DFT results

| Compound | Space group | System | Theory | Remark | Principal ²⁹Si hyperfine value (smallest in size) [MHz] | Principal ²⁹Si hyperfine value (middle in size) [MHz] | Principal ²⁹Si hyperfine value (largest in size) [MHz] |
|---|---|---|---|---|---|---|---|
| diamond cubic Si | Fd-3m | In on Si's site next to interstitial Si, charge 0, spin 1/2, about Cs symmetry, nucleus: Si with 3 Si at 2.34 to 2.35 Å and 1 In at 2.59 Å, 2.94 Å from the atom with the most spin | HSE | probably depends on the cell's size; the isotropic part lacks core polarization | -32.0 | -32.5 | -41.1 |